{"formula": "Pb6SSeTe4", "sg": "Cm", "xc": "SCAN+rVV10", "calculated Eg^dir [eV]": 0.800}
{"formula": "Ba3GeO5", "sg": "P-43m", "xc": "DD-RSH-CAM", "calculated Eg^dir [eV]": 5.186}
{"formula": "KNa₂VO₄", "sg": "I4̄2m", "xc": "DD-r2SCANH", "calculated Eg^dir [eV]": 7.682}
{"formula": "C₄H₅BrN₂O", "sg": "P1̄", "case": "under an applied pressure of 1 GPa", "xc": "HSE06+D3(BJ)", "calculated Eg^dir [eV]": 4.952}
{"formula": "Pb₂Li₂STeF₂", "sg": "P4mm", "xc": "r2SCAN+rVV10", "calculated Eg^dir [eV]": 1.641}
{"formula": "K₂PdS₂", "sg": "Cmc2₁", "xc": "HSE06", "calculated Eg^dir [eV]": 2.739}
{"formula": "KAlTe₂", "sg": "P4₂/m", "case": "+3% equibiaxial strain in (001)", "xc": "evGW0@PBEsol", "calculated Eg^dir [eV]": 4.170}
{"formula": "BaHSeBr", "sg": "P6₃mc", "xc": "HSE06", "calculated Eg^dir [eV]": 4.471, "hole conductivity effective mass (directional harmonic mean) [mₑ]": 1.675}
{"formula": "ordered Na₀.₅Li₀.₅PbCl₃", "sg": "R3", "case": "using the NaLiSn₂Cl₆ cell parameters", "xc": "PBEsol", "calculated Eg^dir [eV]": 3.998}
{"formula": "ordered Cs₀.₅Na₀.₅Te₀.₅Se₀.₅", "sg": "P3m1", "xc": "HSE06", "calculated Eg^dir [eV]": 1.429}
{"formula": "In₃BP₃As", "sg": "Amm2", "xc": "mBJ", "calculated Eg^dir [eV]": 0.377}
{"formula": "YZrSbO₆", "sg": "P312", "xc": "HSE06", "calculated Eg^dir [eV]": 4.978}